Computed values

With learned potential, on a structure that it relaxed and DFT didn't, we obtain for a ZnNb4S8(0001) slab (P6_3/mmc, no. 194) a MLIP adsorption energy of H (MLIP-relaxed structure, no DFT relaxation) of -0.29 eV, a ML-potential ΔE_ads(OH) on the ML-relaxed, not DFT-relaxed, structure of -0.33 eV and a H adsorption energy minus OH adsorption energy from a machine-learned potential (geometry optimised with that potential, not DFT) of 0.04 eV.
Calculations on a ScCu2Ga(110) slab (P4/mmm, no. 123) (slab: large) with learned potential, on a structure that it relaxed and DFT didn't yield a MLIP adsorption energy of H (MLIP-relaxed structure, no DFT relaxation) of -0.53 eV, a MLIP adsorption energy of S (MLIP-relaxed structure, no DFT relaxation) of -2.84 eV and a ΔΔE_ads(H − S) with both relaxation and energies from a machine-learning interatomic potential and no DFT relaxation of 2.31 eV.
Calculations on a Mn3Pd2(510) slab (C2/m, no. 12) with learned potential, on a structure that it relaxed and DFT didn't yield a MLIP adsorption energy of H (MLIP-relaxed structure, no DFT relaxation) of -0.50 eV.
With learned potential, on a structure that it relaxed and DFT didn't, we obtain for a Ta8W7Au6(100) slab (Fmmm, no. 69) a MLIP adsorption energy of H (MLIP-relaxed structure, no DFT relaxation) of -1.06 eV.
Calculations on the (0001) surface of Sc4Zr6C8SCl3 (P-3m1) (slab: large) with learned potential, on a structure that it relaxed and DFT didn't yield a MLIP adsorption energy of H (MLIP-relaxed structure, no DFT relaxation) of -0.49 eV, a ML-potential ΔE_ads(OH) on the ML-relaxed, not DFT-relaxed, structure of 1.16 eV and a H adsorption energy minus OH adsorption energy from a machine-learned potential (geometry optimised with that potential, not DFT) of -1.65 eV.
Calculations on a TaGeSi(11-21) slab (P3_212, no. 153) (slab: large) with learned potential, on a structure that it relaxed and DFT didn't yield a MLIP adsorption energy of H (MLIP-relaxed structure, no DFT relaxation) of -0.18 eV, a MLIP adsorption energy of N (MLIP-relaxed structure, no DFT relaxation) of -1.12 eV and a ΔΔE_ads(H − N) with both relaxation and energies from a machine-learning interatomic potential and no DFT relaxation of 0.94 eV.
With learned potential, on a structure that it relaxed and DFT didn't, we obtain for the (001) surface of Zr3Ru2Ag2 (I4/mmm) (slab: large) a MLIP adsorption energy of H (MLIP-relaxed structure, no DFT relaxation) of -0.11 eV, a ML-potential ΔE_ads(CO) on the ML-relaxed, not DFT-relaxed, structure of -0.17 eV and a H adsorption energy minus CO adsorption energy from a machine-learned potential (geometry optimised with that potential, not DFT) of 0.05 eV.
Calculations on the (001) surface of Ni2AsP (P21/c) (slab: large) with learned potential, on a structure that it relaxed and DFT didn't yield a MLIP adsorption energy of H (MLIP-relaxed structure, no DFT relaxation) of -0.22 eV, a MLIP adsorption energy of S (MLIP-relaxed structure, no DFT relaxation) of -0.30 eV and a ΔΔE_ads(H − S) with both relaxation and energies from a machine-learning interatomic potential and no DFT relaxation of 0.08 eV.